Computed values

DFT (PBEsol) predicts that Ti₂PdNiSi₄ [No. 6] (remark: without LO-TO splitting) has a highest zone-center phonon frequency of 463 cm-1.

PBE0 predicts that K₅AuO₂I₂ [No. 55] (at p = 1 GPa) has a theoretical smallest direct gap of 4.389 eV.

r2SCAN meta-GGA predicts that BaSrTi₂O₆ [No. 123] has a mean electron effective mass of 0.62 m_e.

PBE+D3(BJ) predicts that Nb₂S₃Se [No. 187] (ordered P6̄m2 structure with 20% unlike-atom pairs) has a volume of 19.3 Å³/atom.